| formula | symmetry | method | electronic DOS in a window of about ±0.2 eV centered on the Fermi energy [states/eV per atom] |
|---|---|---|---|
| AuGa | Cmmm, orthorhombic | rSCAN | 0.255 |